According to LC-ωPBE, a vanadium atom occupying a Bi lattice site in rhombohedral double perovskite Ba2BiTaO6 (1-in-4 replacement) has a calculated gap between filled and empty levels of 7.235 eV, a net spin moment of the cell of 2 μB and a largest spin moment on one atom of 1.737 μB.
At the mBEEF level, AlGe9Si2 [No. 1] (two solute atoms near each other) shows a calculated gap between filled and empty levels of 0.000 eV.
At the BLYP level, a Sn atom occupying an As lattice site (site 3 of 4) in InAl2As2Sb [No. 156] (1-in-12 replacement) shows a calculated gap between filled and empty levels of 0.000 eV.
At the SCAN level, a Ge atom occupying a Sb lattice site (site 1 of 2) in SiSb4Te7 [No. 164] (1-in-12 replacement) shows a calculated gap between filled and empty levels of 0.000 eV.
According to r2SCAN meta-GGA, a Cr atom occupying a Ca lattice site (10-fold site) in Ca3SiO [No. 74] (16.7% Cr doping) has a calculated gap between filled and empty levels of 0.000 eV.
According to M06-SX, a neutral vacant O site in CoPbO6At [No. 149] (supercell size: 27 atoms) has a calculated gap between filled and empty levels of 1.311 eV.
At the DFT (PBEsol) level, a B atom occupying a Si lattice site (next to 2 Ge and 2 Si) in SnGe3Si6 [No. 119] (1-in-30 replacement) shows a calculated gap between filled and empty levels of 0.000 eV.
According to HSE06 hybrid DFT, neutral F at an interstitial site in CsZnInCl6 [No. 149] (supercell size: 27 atoms) has a calculated gap between filled and empty levels of 2.366 eV, a net spin moment of the cell of 1 μB and a largest spin moment on one atom of 0.538 μB.
According to DFT (PBEsol), In8P5As2Sb [No. 38] has a calculated gap between filled and empty levels of 0.000 eV.
At the DFT (PBEsol) level, Ga5AlAsSb5 [No. 6] shows a calculated gap between filled and empty levels of 0.023 eV.
At the GW (G0W0@HSE06) level, a Hg atom occupying an Au lattice site in KAuSe [No. 63] (1-in-8 replacement) shows a calculated gap between filled and empty levels of 1.482 eV.
At the evGW@r2SCAN level, a Pt atom occupying an Al lattice site (site 1 of 3) in Al4CO4 [No. 36] (1-in-24 replacement) shows a calculated gap between filled and empty levels of 3.131 eV.